Calculated properties

bare monoclinic HfO2(-111), surface O atom (bonded to 2 Hf, and to Si of the adsorbate; 0.1 Å above the adsorbate-free surface's top heavy atom) beside reacted SiMe3(NHSiMe3) (split into C3H9Si (on O) and C3H10NSi (on Hf)), coverage 0.76 per nm² by r2SCAN on r2SCAN+rVV10 geometries (remark: other products may be lower) → ground-state Bader charge of O -1.50 e, QTAIM charge of O in the presence of the core hole, including the hole's charge -0.88 e
α-Al2O3 [#167], carbon–hydrogen defect pair (C_Al–H_i), charge state 0 by r2SCAN → q_Bader(O) averaged over 3 atoms 1.7 Å from the defect center -1.41 e, q_Bader(O) averaged over 3 atoms 2.2 Å from the defect center -1.64 e, Bader effective charge of an individual Al atom at a distance of 2.7 Å from the defect center 2.52 e, q_Bader(Al) averaged over 3 atoms 2.8 Å from the defect center 2.51 e, Bader effective charge of an individual Al atom at a distance of 3.2 Å from the defect center 2.51 e, q_Bader(O) averaged over 3 atoms 3.4 Å from the defect center -1.67 e